First-principles data

At the DFT-r2SCAN level, an O atom (neighbours Ga at 1.87 Å (which has 5 O), In at 2.06 Å (5 O), In at 2.22 Å (5 O); 2.8 Å from the defect) at an O vacancy holding two H (charge 0; as two H on metals; the missing O was bonded to 1 In and 2 Ga; nearest metals Ga at 1.6 Å, In at 2.2 Å, Ga at 2.5 Å, Zn at 2.9 Å and Ga at 3.6 Å) in amorphous InGaZnO4 of low density (5.53 g/cm³) (remark: such values missed their lab check; a learned potential made the glass) shows a quadrupole coupling C_Q of ¹⁷O of 4.12 MHz and a field-gradient asymmetry η of 0.57.
At the r²SCAN on r²SCAN+rVV10 geometries level, reacted HfCl4 (split into Cl3Hf (on O) and Cl (on Si)) on surface of dried amorphous SiO2, with exposed Si atoms under strain and 1.4 free OH per square nanometre (surface coverage 0.69 nm⁻²) (remark: one small patch, and a learned potential made the glass; the surface is metastable, as it has a lower form; other products may be lower) shows a shift of the vacuum level by the adsorbate (relative to the adsorbate-free surface) of -0.02 eV.
At the RPBE level, Ti ad-cluster of 4 atoms on Ru(0001) (unreacted adsorbed state) (remark: the same calculation in r2SCAN+rVV10 missed its lab check) shows an energy of the heaped or upright form less the flat-lying form of 3.24 eV.
At the r²SCAN ΔSCF on r²SCAN+rVV10 geometries level, a C atom (in C6H15HfN2; bonded to 2 H, N and C) of the adsorbed product of the step O-Hf(NEtMe)3* → O-Hf(NEtMe)(NMeCHMe)* + HNEtMe (earlier: Hf(NEtMe)4 binds at O-H and loses NEtMe as HNEtMe) on hydroxylated monoclinic HfO2(-111), with 2.3 terminal OH and 2.3 bridging OH per nm² (coverage 0.76 per nm²) (remark: its lab check passed, but had no case like this; the product may have lower forms) shows a core-level C 1s binding energy (from the vacuum level of the adsorbate-free surface, calibrated to one measured line) of 290.74 eV.
At the r²SCAN+rVV10 level, the etch step (*Si)GeF3 + HF(g) → *SiH + GeF4(g) (HF breaking the last Ge-Si back bond; once the site has reacted with 2 F2; Ge in place of the reacting Si atom) on silicon (100)-(2×1) with a single fluorine on each dimer atom (simulation cell with a 1.18 nm² cross-section parallel to the surface) shows a zero-point correction to the activation barrier (from the adsorbed state) of -0.15 eV, a zero-point correction to the transition-state energy (relative to the separated reactants) of -0.08 eV, a zero-point correction to the adsorption energy before reaction of 0.08 eV and a zero-point correction to the reaction energy (from the separated reactants to the separated products) of 0.00 eV.
At the rev-vdW-DF2 level, BF* → B* + F* on B-precovered Mo(110) (23.2 B atoms/nm²) (1.12 nm² of surface per periodic cell) (remark: not checked against measurements) shows a reaction energy (each species adsorbed separately) of -0.07 eV.